{"compound": "GaAlO3", "space_group": "R3m", "method": "rev-vdW-DF2", "remark": "without LO-TO splitting", "ω_max(Γ) [cm^-1]": 716}
{"compound": "tantalum diboride", "space_group": "P6/mmm", "system": "at the lattice parameters of HfB2", "method": "DFT (PBE)", "remark": "without LO-TO splitting", "ω_max(Γ) [cm^-1]": 718}